Computed values

formula; space group; system; functional; remark; maximum zone-center phonon frequency (no LO-TO splitting) [cm⁻¹]
rhombohedral intermetallic RuPt; R-3m; +1% biaxial strain in the (0001) plane; r2SCAN meta-GGA; without LO-TO splitting; 209